Calculated properties

CH$_4$ on amorphous SiO$_2$ with 2.1 trimethylsiloxy (OSiMe3) and 2.1 OH groups per nm², adsorbed as the whole molecule, 0.69 per square nanometre by HSE06-D3//r2SCAN+rVV10 (remark: not checked against measurements; one small patch, and a learned potential made the glass; the surface is metastable, as it has a lower form) → adsorption energy (negative if bound) -0.21 eV